DFT results

(111) face of bare nickel, ordered monolayer of the phosphonic acid C18H39O3P (R-PO(OH)2 → RPO3* + H2, R = octadecyl), surface density 3.21 molecules per nm², 1 in each cell / optB88-vdW on rev-vdW-DF2 geometries (remark: not checked against measurements; noisy by about 0.05 eV) / work function of the unfunctionalized surface 5.39 eV
zinc monoxide, rhenium-for-zinc substitution, charge +3, spin 1, about C3v symmetry, nucleus: Zn with 4 O at 1.90 to 2.23 Å, 3.11 Å from the atom with the most spin, mean of 3 alike / PBEsol on HSE06 geometries / ⁶⁷Zn electric quadrupole coupling e²qQ/h 43.2 MHz / net spin within the atom's Voronoi cell 0.015 electrons